Calculated properties

MgO in Fm-3m, La on Mg's site, charge +1 by PBEsol → La–O interatomic distance (6 closest O neighbours) 2.26 Å, stretching force constant between lanthanum and each of its 6 nearest oxygen atoms 8.1 eV/Å²